First-principles data

Formula  Space group  Case  Method  Result
Pd3Ni7  P-6m2  Fe substituting for Ni (site 2 of 4), 14.3% Fe  WC  density of states within about 0.4 eV of the Fermi level 1.445 states/eV per atom; spin polarisation near the Fermi level -57.10 %; net spin moment of the cell 7.422 μB; largest spin moment on one atom 2.618 μB
CoPtNi₂Al₂  No. 99  -  PBEsol+DMFT  computed band gap 0.0 eV
CaSnP₂O₈  No. 12  -  PBEsol  mean electron mass 0.66 m_e
YIrGe  No. 62  v_Ir⁰, supercell size: 24 atoms, reference: pure elements  PBEsol  defect formation energy 2.1 eV